Calculated properties

compound; symmetry; case; method; result
HfSiTe; P4/nmm; +3% uniaxial strain along [110]; LDA+SOC; computed bandgap 0.0 eV
orthorhombic LaScO3; Pnma; +1.5% uniaxial strain along [001]; GGA-PBEsol; "E_strained − E_unstrained 1.916 meV per atom; σ (uniaxial, tension positive) 3.197 GPa"